DFT results

Within r2SCAN+rVV10, a loss peak (mostly the O-H stretch of OH bonded to Ge) in the infrared difference spectrum (after less before, reacting groups only, field normal to the surface, 20 cm-1 line width) of the step Ge-O-H* + Hf(NMe2)4 → Ge-O-Hf(NMe2)3* + HNMe2 (earlier: GeCl4 binds at O-H and loses Cl as HCl, then H2O replaces the grafted group's Cl with OH, releasing HCl (three times)) on OH-terminated α-cristobalite SiO2(101) with 4.9 single Si-OH groups per nm² (simulation cell of 1.6 nm²) (remark: such values missed their lab check in r2SCAN+rVV10; the product may have lower forms) is found to have a harmonic wavenumber of 3801 cm-1.
Within r2SCAN+rVV10, a lone HCl molecule on free-standing monolayer h-BN with a 10-atom double-hexagon pore, one H bonded to each of its 8 edge atoms (the two faces of the relaxed defect are inequivalent, one labelled upper) (remark: r2SCAN+rVV10 missed its lab check on the few such cases measured) is found to have an adsorption energy (in its physisorption well on the upper side on the way in, negative if bound) of -0.240 eV and a barrier to pass through the sheet from its deepest physisorption well of 0.43 eV.
Within HSE06 on r2SCAN geometries, an O vacancy holding one H (charge 0; as H on metal; the missing O was bonded to 4 Zn; nearest metals Zn at 1.5 Å, Zn at 1.6 Å, Zn at 1.8 Å, Zn at 2.4 Å and Zn at 3.5 Å) in amorphous Ga-Zn oxide (Ga:Zn = 1:2) (remark: not checked against measurements; a learned potential made the glass; this form is never the stable one in HSE06) is found to have a standard deviation of the whole ESR pattern from In, Ga and H hyperfine splittings of 5.1 mT, a standard deviation of the whole ESR pattern from In, Ga and H hyperfine splittings (without the nucleus that adds most) of 1.3 mT and a participation ratio of the spin (as a share of a cell of about 160 atoms) of 0.047.
The vacancy-Sc pair (VO–ScHf) in monoclinic hafnium oxide (P21/c, monoclinic) (charge 0, spin 1/2, on the O site with 3 Hf at a mean 2.08 Å, about C1 symmetry, nucleus: Sc with 6 O at 2.05 to 2.23 Å, part of the defect, 4.1 Å from the atom with the most spin) was studied in r2SCAN on HSE06 geometries, where its net spin on the atom (in its Voronoi cell) equals 0.156 electrons.
hydrogen ingress at the stepped (211) face of rhodium (weakest-bound adatom at 9.9 H/nm² coverage (7 per cell), other adatoms staying on the surface, most stable site within 2.15 Å of the surface → most stable site at 2.15–4.3 Å depth, tunneling neglected) was studied in r2SCAN+rVV10 + harmonic transition-state theory on rescaled rev-vdW-DF2 geometries and vibrations (remark: not checked against measurements; the slab may have a lower magnetic state), where its log10 of the rate constant in s⁻¹ (200 °C) equals 7.0, its log10 of the rate constant in s⁻¹ (300 °C) equals 8.1 and its log10 of the rate constant in s⁻¹ (400 °C) equals 8.8.
Within transition-state theory on PBEsol, a single Al adatom at a close-packed step of Ta(110) (remark: the same calculation in r2SCAN+rVV10 missed its lab check on barriers) is found to have a rate per path of hopping on the terrace (25 °C) of 3.7e+06 s⁻¹, a rate per path of hopping on the terrace (100 °C) of 6.2e+07 s⁻¹, a rate per path of hopping on the terrace (250 °C) of 1.5e+09 s⁻¹ and a rate per path of hopping on the terrace (400 °C) of 9.1e+09 s⁻¹.
zirconia (P21/c, monoclinic) (monoclinic baddeleyite phase, a < b < c, β = 99°, [001] tension, all other stress components relaxed) was studied in r2SCAN, where its strain energy (at 8.1% tensile strain) equals 51.3 meV/atom.
The ligand transfer F* + Al(C2H5)3 → C2H5* + AlF(C2H5)2, which hands C2H5 to a top Al atom (originally bonded to 6 F) on α-AlF3(01-12) at its sixfold site (1.92 nm² cell) was studied in ωB97M-V//r2SCAN+rVV10 (remark: r2SCAN+rVV10 missed its lab check on barriers; a higher saddle may lie on the way; a lower path may exist; a more strongly bound state lies off this path; the product has a lower form), where its overall barrier (largest rise from any state to a later one, desorption included) equals 2.77 eV.